{"compound": "[W(OH)4(H2O)2](aq)", "system": "distorted octahedral, triplet", "method": "B3LYP-D4/C-PCM with no outer waters", "bond length r(O-H) at the H bearing the most positive charge [Å]": 0.973, "ZPE correction [kJ/mol]": 265.0, "coordination number of tungsten": 6}
{"compound": "aqueous [RuF(OH)3(H2O)2]", "system": "octahedral, triplet", "method": "B3LYP-D4/C-PCM with no outer waters", "bond length r(O-H) at the H bearing the most positive charge [Å]": 0.973, "ZPE correction [kJ/mol]": 243.9, "coordination number of ruthenium": 6}
{"compound": "[CoF3(H2O)3](aq)", "system": "octahedral coordination, spin singlet", "method": "B3LYP-D4/C-PCM with no outer waters", "bond length r(O-H) at the H bearing the most positive charge [Å]": 0.975, "ZPE correction [kJ/mol]": 220.5, "coordination number of cobalt": 6}
{"compound": "[HfCl5(H2O)]- (solvent: water)", "system": "octahedral coordination, spin singlet", "method": "B3LYP-D4/C-PCM with no outer waters", "bond length r(O-H) at the H bearing the most positive charge [Å]": 0.972, "ZPE correction [kJ/mol]": 76.5, "coordination number of hafnium": 6}
{"compound": "[Mn(C2H6O7P2)(H2O)4](aq)", "system": "octahedral, sextet, ligand bound by 2 phosphoryl O, protonated at alcohol O and phosphoryl O ×2; ligand, in any protonation state: 1-hydroxyethane-1,1-diphosphonate", "method": "B3LYP-D4/C-PCM with no outer waters", "bond length r(O-H) at the H bearing the most positive charge [Å]": 0.973, "ZPE correction [kJ/mol]": 536.6, "coordination number of manganese": 6}
{"compound": "aqueous [Co(C3H5NO2S)(H2O)3]", "system": "octahedral, quartet, ligand bound by 1 amine N, 1 carboxyl O and 1 thiol S; ligand, in any protonation state: L-cysteinate", "method": "B3LYP-D4/C-PCM with no outer waters", "bond length r(O-H) at the H bearing the most positive charge [Å]": 0.970, "ZPE correction [kJ/mol]": 424.4, "coordination number of cobalt": 6}
{"compound": "[MoO2(C2H3O3)(OH)(H2O)](aq)", "system": "distorted octahedral, singlet, ligand bound by 1 alcohol OH and 1 carboxyl O, protonated at coordinated alcohol O; ligand, in any protonation state: glycolate", "method": "B3LYP-D4/C-PCM with no outer waters", "bond length r(O-H) at the H bearing the most positive charge [Å]": 0.972, "ZPE correction [kJ/mol]": 265.3, "coordination number of molybdenum": 6}
{"compound": "aqueous [HfCl3(OH)(H2O)2]", "system": "octahedral, singlet", "method": "B3LYP-D4/C-PCM with no outer waters", "bond length r(O-H) at the H bearing the most positive charge [Å]": 0.972, "ZPE correction [kJ/mol]": 166.8, "coordination number of hafnium": 6}
{"compound": "[Fe(C2H5NO2)(OH)(H2O)4]²⁺ complex in water", "system": "octahedral, sextet, ligand bound by 1 carboxyl O, protonated at amine N; ligand, in any protonation state: glycinate", "method": "B3LYP-D4/C-PCM with no outer waters", "bond length r(O-H) at the H bearing the most positive charge [Å]": 0.972, "ZPE correction [kJ/mol]": 510.7, "coordination number of iron": 6}
{"compound": "aqueous [Zn(C2H7NO)(H2O)4]²⁺", "system": "octahedral, singlet, ligand bound by 1 alcohol OH and 1 amine N, protonated at coordinated alcohol O; ligand, in any protonation state: ethanolamine", "method": "B3LYP-D4/C-PCM with no outer waters", "bond length r(O-H) at the H bearing the most positive charge [Å]": 0.971, "ZPE correction [kJ/mol]": 520.4, "coordination number of zinc": 6}
{"compound": "[Cd(C6H5O7)(H2O)5]- (solvent: water)", "system": "capped trigonal prismatic, singlet, ligand bound by 1 alcohol OH and 1 carboxyl O, protonated at coordinated alcohol O; ligand, in any protonation state: citrate", "method": "B3LYP-D4/C-PCM with no outer waters", "bond length r(O-H) at the H bearing the most positive charge [Å]": 0.971, "ZPE correction [kJ/mol]": 628.8, "coordination number of cadmium": 7}
{"compound": "aqueous [Ni(C6H5O3)(H2O)4]⁺ ion", "system": "octahedral, triplet, ligand bound by 1 carbonyl O and 1 phenolic O; ligand, in any protonation state: maltolate", "method": "B3LYP-D4/C-PCM with no outer waters", "bond length r(O-H) at the H bearing the most positive charge [Å]": 0.971, "ZPE correction [kJ/mol]": 525.7, "coordination number of nickel": 6}